First-principles data

1. bare W(100), one impact of a neutral 15 eV He atom, incident along the normal, on a line that passes 1.45 Å from W at the top and 1.35 Å from W 1.5 Å below the top, slab at 0 K: r2SCAN molecular dynamics (remark: one trajectory, not a mean) final kinetic energy of the remaining atoms after 259 fs 3.48 eV, ΔE_pot at end of run (259 fs) 9.67 eV, final energy loss to the surrounding solid through damping after 259 fs 2.00 eV
2. (0001) face of graphite, one impact of a neutral 30 eV Ar atom, incident along the normal, on a line that passes 0.08 Å from C at the top and 1.36 Å from C at the top, slab at 0 K: r2SCAN molecular dynamics (remark: one trajectory, not a mean) final kinetic energy of the remaining atoms after 162 fs 11.30 eV, ΔE_pot at end of run (162 fs) 7.27 eV, final energy loss to the surrounding solid through damping after 162 fs 3.97 eV
3. bare Pt(111) surface, one impact of a neutral 6.8 eV Xe atom, 30° off normal, 0 K slab, initial line of flight 1.00 and 1.90 Å from two outermost-layer Pt atoms: r2SCAN molecular dynamics (remark: one trajectory, not a mean) final kinetic energy of the remaining atoms after 406 fs 1.82 eV, ΔE_pot at end of run (406 fs) 1.36 eV, final energy loss to the surrounding solid through damping after 406 fs 1.56 eV
4. Si(100)-(2×1):Cl with one Cl per dimer Si atom, one impact of a neutral 50 eV Ar atom, incident at 55° from the normal, on a line that passes 1.76 Å from Cl 1.9 Å above the top and 0.50 Å from Cl 1.9 Å above the top, slab at 0 K: r2SCAN molecular dynamics (remark: one trajectory, not a mean) final kinetic energy of the remaining atoms after 427 fs 9.88 eV, ΔE_pot at end of run (427 fs) 16.75 eV, final energy loss to the surrounding solid through damping after 427 fs 15.66 eV